First-principles data

We ran RPBE//rev-vdW-DF2 on the surface reaction NHN_ads → N2_ads + H_ads on single-crystal Rh(100) and found that its activation barrier from the adsorbed reactant is 0.86 eV. We ran optB88-vdW//rev-vdW-DF2 on the dissociation of adsorbed cyclo[CH2CHCHCHCHCH] into adsorbed C6H6 and H on the Ir(100) surface (remark: the same calculation in rev-vdW-DF2 missed its lab check) and found that its activation barrier from the adsorbed reactant is 0.67 eV.